- amorphous SiO2 with 4.1 OH per nm², inhibitor layer of octylphosphonic acid (bound by OctPO3H2 + OH* → PC8H18O3* + H2O), 1.45 nm² cell: ωB97M-V//r²SCAN+rVV10 (remark: r2SCAN+rVV10 missed its lab check on layers' densities and losses; one patch of a glass that a learned potential made; the slab has a lower form) coverage-dependent reaction energy per added molecule (0 to 0.7 molecules per nm²) -1.28 eV, coverage-dependent reaction energy per added molecule (0.7 to 1.4 molecules per nm²) -1.12 eV, coverage-dependent reaction energy per added molecule (1.4 to 2.1 molecules per nm²) -0.81 eV, coverage-dependent reaction energy per added molecule (2.1 to 2.8 molecules per nm²) -0.92 eV, coverage-dependent reaction energy per added molecule (2.8 to 3.4 molecules per nm²) -0.63 eV, coverage-dependent reaction energy per added molecule (3.4 to 4.1 molecules per nm²) -1.10 eV
- unmodified Cu2O (111) surface, ordered monolayer of the phosphonic acid C10H6F17O3P (R-PO(OH)2 → RPO3H* + H*, R = 1H,1H,2H,2H-perfluorodecyl, H* on a surface anion): BEEF-vdW on rev-vdW-DF2 geometries (remark: not checked against measurements; a non-stoichiometric surface may be more stable; a small difference, which magnifies errors; at one density or more, a proton has passed between the heads, so the equation gives their average form; at one density or more, includes a rearrangement of the surface; at one density or more, protons moved, so the layer isn't quite the equation's product) incremental reaction energy per added molecule (1.61 → 2.15 nm⁻², negative if exothermic) -3.2 eV
- clean Cu(111), ordered monolayer of the phosphonic acid C10H6F17O3P (R-PO(OH)2 → RPO3* + H2, R = 1H,1H,2H,2H-perfluorodecyl): rev-vdW-DF2 (remark: not checked against measurements; a small difference, which magnifies errors) incremental reaction energy per added molecule (2.60 → 3.04 nm⁻², negative if exothermic) -2.0 eV, incremental reaction energy per added molecule (3.04 → 3.64 nm⁻², negative if exothermic) -1.4 eV
- a-HfO2 slab with 6.7 surface OH per nm², inhibitor layer of HCOOH (bound by HCOOH + OH* → CHO2* + H2O), 1.19 nm² of surface per supercell: optB88-vdW//r²SCAN+rVV10 (remark: r2SCAN+rVV10 missed its lab check on layers' densities and losses; one patch of a glass that a learned potential made) coverage-dependent reaction energy per added molecule (5 to 5.9 molecules per nm²) -0.11 eV, coverage-dependent reaction energy per added molecule (5.9 to 6.7 molecules per nm²) 0.17 eV
- a-TiO2 slab with 4.1 surface OH per nm², inhibitor layer of aniline (bound by aniline + OH* → C6H6N* + H2O), 1.46 nm² of surface per supercell: optB88-vdW//r²SCAN+rVV10 (remark: r2SCAN+rVV10 missed its lab check on layers' densities and losses; one patch of a glass that a learned potential made; the full layer is unfavourable at 200 °C and 100 Pa) coverage-dependent reaction energy per added molecule (2 to 2.7 molecules per nm²) 0.41 eV, coverage-dependent reaction energy per added molecule (2.7 to 3.4 molecules per nm²) 0.43 eV
- bare W(110), ordered monolayer of the thiol C8H18S (R-SH → RS* + ½ H2, R = octyl): r²SCAN+rVV10 on rev-vdW-DF2 geometries (remark: not checked against measurements; a small difference, which magnifies errors) incremental reaction energy per added molecule (3.54 → 4.04 nm⁻², negative if exothermic) -3.1 eV, incremental reaction energy per added molecule (4.04 → 4.72 nm⁻², negative if exothermic) -3.0 eV
- clean Mo(110), inhibitor layer of butyltrihydroxysilane (bound by Si(nBu)(OH)3 → SiC4H11O3* + ½ H2), 1.54 nm² of surface per supercell: r²SCAN+rVV10 (remark: this method missed its lab check on layers' densities and losses) coverage-dependent reaction energy per added molecule (3.9 to 4.6 molecules per nm²) -2.61 eV
- clean Co(0001), ordered monolayer of the alkyne C14H26 (R-C≡CH → RCC* + ½ H2, R = dodecyl): optB88-vdW on rev-vdW-DF2 geometries (remark: not checked against measurements; a small difference, which magnifies errors) incremental reaction energy per added molecule (3.81 → 4.76 nm⁻², negative if exothermic) -3.3 eV, incremental reaction energy per added molecule (4.76 → 5.44 nm⁻², negative if exothermic) -2.4 eV
- pristine C54-TiSi2(001), inhibitor layer of ethanol (bound by EtOH → C2H5O* + H*), 1.57 nm² of surface per supercell: optB88-vdW//r²SCAN+rVV10 (remark: r2SCAN+rVV10 missed its lab check on layers' densities and losses; the slab has a lower form) coverage-dependent reaction energy per added molecule (3.8 to 4.5 molecules per nm²) -1.57 eV, coverage-dependent reaction energy per added molecule (4.5 to 5.1 molecules per nm²) -1.16 eV, coverage-dependent reaction energy per added molecule (5.1 to 5.7 molecules per nm²) -0.68 eV
- TiC (100), bare, inhibitor layer of butanethiol (bound by BuSH → C4H9S* + H*), 1.21 nm² of surface per supercell: r²SCAN+rVV10 (remark: this method missed its lab check on layers' densities and losses) coverage-dependent reaction energy per added molecule (0 to 0.8 molecules per nm²) -1.64 eV, coverage-dependent reaction energy per added molecule (0.8 to 1.6 molecules per nm²) -1.53 eV, coverage-dependent reaction energy per added molecule (1.6 to 2.5 molecules per nm²) -1.19 eV, coverage-dependent reaction energy per added molecule (2.5 to 3.3 molecules per nm²) -0.76 eV
- bare Rh(111), ordered monolayer of the phosphonic acid C12H27O3P (R-PO(OH)2 → RPO3H* + ½ H2, R = dodecyl): r²SCAN+rVV10 on rev-vdW-DF2 geometries (remark: not checked against measurements; a small difference, which magnifies errors) incremental reaction energy per added molecule (3.22 → 4.02 nm⁻², negative if exothermic) -2.9 eV, incremental reaction energy per added molecule (4.02 → 4.60 nm⁻², negative if exothermic) -2.3 eV
- bare TiN(100), inhibitor layer of 1,2,4-triazole (bound by triazole → C2H2N3* + ½ H2), 1.78 nm² cell: rev-vdW-DF2//r²SCAN+rVV10 (remark: r2SCAN+rVV10 missed its lab check on layers' densities and losses) coverage-dependent reaction energy per added molecule (3.9 to 4.5 molecules per nm²) -1.73 eV, coverage-dependent reaction energy per added molecule (4.5 to 5 molecules per nm²) -1.26 eV, coverage-dependent reaction energy per added molecule (5 to 5.6 molecules per nm²) -1.11 eV, coverage-dependent reaction energy per added molecule (5.6 to 6.2 molecules per nm²) 1.27 eV
- a-Al2O3 slab with 7.2 surface OH per nm², inhibitor layer of (3-aminopropyl)triethoxysilane (bound by APTES + OH* → SiC9H22NO3* + H2O), 1.11 nm² of surface per supercell: HSE06-D3(BJ)//r²SCAN+rVV10 (remark: r2SCAN+rVV10 missed its lab check on layers' densities and losses; another form of the layer is likelier; one patch of a glass that a learned potential made; some protons have moved; the slab has a lower form) coverage-dependent reaction energy per added molecule (0 to 0.9 molecules per nm²) -0.93 eV, coverage-dependent reaction energy per added molecule (0.9 to 1.8 molecules per nm²) -0.56 eV
- bare monoclinic WO3(001), ordered monolayer of the phosphonic acid C2H7O3P (R-PO(OH)2 → RPO3H* + H*, R = ethyl, H* on a surface anion): BEEF-vdW on rev-vdW-DF2 geometries (remark: not checked against measurements; a small difference, which magnifies errors; at one density or more, protons moved, so the layer isn't quite the equation's product) incremental reaction energy per added molecule (1.84 → 3.69 nm⁻², negative if exothermic) -1.3 eV
- (0001)-oriented β-Si3N4 functionalized with OH (6.0 nm⁻²) and NH (6.0 nm⁻²), ordered monolayer of the silanetriol C8H20O3Si (O-H* + R-Si(OH)3 → O-Si(OH)2R* + H2O, R = octyl): rev-vdW-DF2 (remark: not checked against measurements; the silanes aren't cross-linked; a small difference, which magnifies errors) incremental reaction energy per added molecule (2.00 → 4.00 nm⁻², negative if exothermic) -0.7 eV
- clean Pt(111), inhibitor layer of aniline (bound by aniline → aniline*), 1.67 nm² of surface per supercell: r²SCAN+rVV10 (remark: this method missed its lab check on layers' densities and losses) coverage-dependent reaction energy per added molecule (0 to 0.6 molecules per nm²) -2.89 eV, coverage-dependent reaction energy per added molecule (0.6 to 1.2 molecules per nm²) -2.41 eV, coverage-dependent reaction energy per added molecule (1.2 to 1.8 molecules per nm²) -1.92 eV, coverage-dependent reaction energy per added molecule (1.8 to 2.4 molecules per nm²) 0.35 eV